Calculated properties

formula; case; theory; remark; ferroelectric switching barrier [meV per formula unit]; energy offset of the reversed-polarization state from the starting state, without dopant migration [meV per formula unit]; spontaneous polarization Ps (half the switched charge along c) [μC/cm2]
polar orthorhombic (Pca21) Hf0.5Zr0.5O2 with Co on 3.12% of the cation sites and compensating vacancies on 1.56% of the O sites; stress-free, one quasi-random Zr16Hf15CoO63 cell, uniform polarization reversal through the tetragonal structure; r2SCAN meta-GGA; not checked against measurements; 48.5; 10.6; 47.8